Q: What does rev-vdW-DF2 on r2SCAN+rVV10 geometries give for one NO molecule in densified vitreous SiO$_{2}$ (at the bottleneck of one simulation cell, within a ring of 8 Si and 8 O, centered 1.68 Å from the nearest atom of the unperturbed glass, shortest contact N···O 2.36 Å) (remark: not checked against measurements; the glass is a bond-switching model; the search can miss sites where the gas takes an electron or reacts; a lower path may be missing)?
A: The barrier to permeation (highest point of the easiest path through the glass, relative to the free gas) is 1.66 eV and the barrier to diffusion (highest point of the easiest path through the glass, relative to the lowest site) is 1.86 eV.